Computed values

With r²SCAN, we obtain for Mg3Au4Ga4 (Immm) an Au 5d PDOS at EF (states/eV/Au atom) of 0.065, a Ga 4s PDOS at EF (states/eV/Ga atom) of 0.091 and a Ga 4p PDOS at EF (states/eV/Ga atom) of 0.35. With r²SCAN, we obtain for SrMg2Zn9 (R-3m) a shortest Zn–Zn distance of 2.56 angstrom, a dNN(Mg–Zn) of 3.02 angstrom and a dNN(Sr–Zn) of 3.06 angstrom. With r²SCAN+rVV10, we obtain for SrLa2Se3 (Immm) a R(450 nm) of 7 %, a R(550 nm) of 20 %, a R(633 nm) of 22 % and a R(650 nm) of 21 %. Calculations on KSbTe2S6 (R3) with r²SCAN+rVV10 yield a magnitude of the Sb quadrupole coupling constant of 143 MHz and a highest ν_NQR(Sb) of 43.0 MHz.